CmO2 (111) surface [Fm-3m], film thickness 9.3 Å by PBEsol+SOC (remark: doubtful) => electronic DOS in a window of about ±0.2 eV centered on the Fermi energy 0.622 states/eV per atom
CoO8Cl2, sheet by r²SCAN+rVV10 => ionization potential (IP) 7.66 eV
Zr4NiCu [P4/mcc], neutral antisite Cu on the Zr sublattice, relative to the pure elements, supercell of 24 atoms by r²SCAN+SOC (remark: doubtful: it includes the strain energy of another functional's geometry) => formation energy 0.73 eV
ordered W0.5Mo1.5N [P-4m2], neutral Mo vacancy (site 2 of 3), relative to the pure elements, supercell of 24 atoms by GGA-PBEsol => formation energy 1.60 eV
Hf2Zr2NbN5 [Imm2], (010) surface, 4.5 Å film by GGA-PBEsol => electronic DOS in a window of about ±0.2 eV centered on the Fermi energy 0.504 states/eV per atom
Co5NiGa6 (010) surface [Cmmm], film thickness 6.0 Å by HSE => net magnetization 0.66 μ_B/atom
TiCo4Pt [F-43m], substitutional Ir impurity at the Co site, sublattice concentration 1/16 by r²SCAN (remark: doubtful) => energy of substitution 0.06 eV
brownmillerite Sr2In2O5, substitutional P impurity at the O site (site 1 of 3), sublattice concentration 1/20 by TASK => total spin moment ms of the cell 1 μ_B, highest spin magnetic moment among all atomic sites 0.405 μ_B
Zr2Zn3 (100) surface [Fdd2], film thickness 9.3 Å by HSE (remark: doubtful: it includes the strain energy of another functional's geometry) => specific surface energy 1.81 J m-2
Ti2NiZn5 [I4/mmm] by HSE => electronic DOS in a window of about ±0.2 eV centered on the Fermi energy 0.495 states/eV per atom
LaZn2GaAl, slab cut parallel to the (100) plane, ~10 Å thick ({100} of the parent tetragonal lattice), outermost Al replaced by In by r²SCAN => vacuum work function 4.00 eV
K2LiRhH6 [Fm-3m] by r²SCAN => cell volume per atom 11.8 Å³ per atom